Calculated properties

formula & symmetry & case & functional & remark & result \\
\hline
unsupported (111) nanosheet comprising 6 cationic layers of m-Hf0.5Zr0.5O2 (P21/c) & - & Hf/Zr alternate-plane ordering, clean, 2 Gd-for-Hf substitution and 1 V_O per 49 Å² surface unit cell, dopants in the surface cation plane & one-shot HSE06 on r²SCAN+rVV10 orbitals and geometries & not checked against measurements & solution energy (taking up bixbyite Gd2O3 and giving off monoclinic HfO2) -0.379 eV per Gd \\
amorphous Ga-Zn-O with Ga:Zn = 5:1 & - & O atom (neighbours Ga at 1.82 Å (which has 3 O), Ga at 1.91 Å (5 O), Zn at 1.97 Å (5 O); 2.67 Å from the defect) at an O vacancy with one H 2.5 Å away (charge 0; as H on metal; the missing O was bonded to 2 Ga and 1 Zn; the metals nearest to the vacant site are Ga at 1.7 Å, Ga at 1.8 Å, Zn at 2.4 Å, Ga at 2.9 Å and Ga at 3.1 Å) & HSE06 on r²SCAN geometries & not checked against measurements; a learned potential made the glass; this form is never the stable one in HSE06 & isotropic ¹⁷O hyperfine coupling -25.9 MHz; principal ¹⁷O hyperfine value (smallest in size) -13.4 MHz; principal ¹⁷O hyperfine value (middle in size) -14.2 MHz; principal ¹⁷O hyperfine value (largest in size) -50.0 MHz \\
−3.0% biaxially strained Si(001)-2×1 with H termination & - & neutral S atom on Si's site, calculated in a cell of 2.22 square nanometers & r²SCAN+rVV10 & a carrier lies partly on the slab's underside; includes a rearrangement of the surface & Hirshfeld charge of the S atom (in the top atomic layer) 0.07 e; Hirshfeld charge of the S atom (in the second atomic layer) 0.01 e; Hirshfeld charge of the S atom (in the third atomic layer (under a dimer row)) 0.02 e \\
SiH2I2 adsorbate on a hydroxylated In2O3(111) surface (bixbyite structure) with a bridging OH coverage of 3.4 per nm² & - & coverage 0.56 × 10¹⁴ cm⁻², molecular state & r²SCAN+rVV10 & at best metastable, as a reacted form is lower in r2SCAN+rVV10 & shortest bond from adsorbate I to surface In 3.02 Å; shortest bond from adsorbate Si to surface O 1.76 Å; largest change in I-Si bond length on adsorption 0.244 Å; largest change in Si-H bond length on adsorption 0.008 Å \\
amorphous 3:1:1 indium-gallium-zinc oxide & - & O atom (bonded to 3 In and 1 Ga; 3.28 Å from the defect) at interstitial H (charge -1; as H on metal; nearest metals In at 1.9 Å, In at 2.0 Å, Zn at 2.7 Å, Ga at 2.9 Å and In at 3.4 Å) & LAK on r²SCAN geometries & such values missed their lab check; a learned potential made the glass; usually not the lowest form at this charge & quadrupole coupling C_Q of ¹⁷O 3.60 MHz \\
4H-silicon carbide & - & Os(Si), 4H polytype, charge -1, spin 1/2, on the hexagonal site of Si, about Cs symmetry, nucleus: Si with 4 C at 1.85 to 1.90 Å, 3.09 Å from the atom with the most spin, mean of 2 alike & r²SCAN on HSE06 geometries & the isotropic part lacks core polarization & isotropic ²⁹Si hyperfine coupling a -21.7 MHz; axial ²⁹Si hyperfine coupling b (A∥ = a + 2b) -1.55 MHz \\
the first transition state in the aqueous oxidation of the Si-Ge bond of SiH2(GeH3)-GeH3 (a cluster model of SiGe) by HO2⁻ & - & 6 further explicit waters, etchant at 1 mol/L, multistep oxidation; at this point: Si-O forms & B3LYP-D4/C-PCM & - & Si-Ge distance (bond to the leaving group) 2.384 Å; magnitude of the imaginary frequency 67 cm-1; Si-O distance (forming bond) 2.371 Å; angle between the forming bond and the bond to the leaving group 81 degrees \\
zirconium disilicide & Cmcm & migration of the tin interstitial, with b the longest axis and c the shortest & PBEsol on r²SCAN geometries & not checked against measurements & migration barrier (within the (010) plane) 2.00 eV; migration barrier (in all three dimensions) 2.82 eV; solution energy at the highest saddle (against bulk Sn) 5.82 eV \\